HSE06 ΔSCF on r2SCAN+rVV10 geometries gives an N atom (in a molecule with no bond to the surface; bonded to N and 2 C; accepting an H bond from O) of intact adsorbed Me2NNH2 on (101) face of alpha-cristobalite SiO2 carrying 4.9 hydroxyls per square nanometre as single silanols (coverage 0.61 per nm²) (remark: not checked against measurements) a core-level N 1s binding-energy shift (relative to N bonded to N and 2 C in gaseous Me2NNH2) of 0.97 eV.